Simulation summary

HSE06 (partly with r2SCAN force constants) + T-matrix and Boltzmann transport run on monoclinic Ga2O3, substitutional Si impurity at the O site, O site with CN = 3 (two neighbors are tetrahedral Ga), charge 0, Si off-center after relaxation, defect density 1E20/cm3 (remark: the same calculation in r2SCAN missed its lab check) finished: mode-averaged phonon-defect scattering rate at ν = 1.5 THz = 3.1 ns⁻¹, mode-averaged phonon-defect scattering rate at ν = 2 THz = 16 ns⁻¹, mode-averaged phonon-defect scattering rate at ν = 3 THz = 130 ns⁻¹, mode-averaged phonon-defect scattering rate at ν = 4 THz = 130 ns⁻¹, mode-averaged phonon-defect scattering rate at ν = 6 THz = 130 ns⁻¹